First-principles data

At the r2SCAN level, Li2Mg6Pd (P-3m1) shows a bare Drude plasma energy of 6.29 eV, a minimum unscreened plasma energy over polarizations of 5.85 eV, an energy of the lowest plasmon mode of 11.14 eV, a Q_LSP (−ε′/ε″) at 633 nm of 1.1, a fraction of incident sunlight absorbed by an opaque specimen of 23 % and a fraction of daylight transmitted by a 10-nm-thick film of 23 %. According to r2SCAN, Pt6Bi2P (C2/m) has a bare Drude plasma energy of 3.96 eV, a minimum unscreened plasma energy over polarizations of 3.38 eV, an energy of the lowest plasmon mode of 16.89 eV, a fraction of incident sunlight absorbed by an opaque specimen of 40 %, a fraction of daylight transmitted by a 10-nm-thick film of 18 % and a hyperbolic window width of 0.00 eV. According to r2SCAN, AgAu7Ga2Sn2 (I4/mmm) has a bare Drude plasma energy of 5.25 eV, a minimum unscreened plasma energy over polarizations of 3.52 eV, an energy of the lowest plasmon mode of 9.85 eV, a Q_LSP (−ε′/ε″) at 633 nm of 1.2, a fraction of incident sunlight absorbed by an opaque specimen of 22 % and a fraction of daylight transmitted by a 10-nm-thick film of 24 %. At the r²SCAN+rVV10 level, InBi (Immm) shows a bare Drude plasma energy of 7.93 eV, a minimum unscreened plasma energy over polarizations of 7.68 eV, an energy of the lowest plasmon mode of 12.38 eV, a Q_LSP (−ε′/ε″) at 633 nm of 0.75, a fraction of incident sunlight absorbed by an opaque specimen of 22 % and a fraction of daylight transmitted by a 10-nm-thick film of 11 %.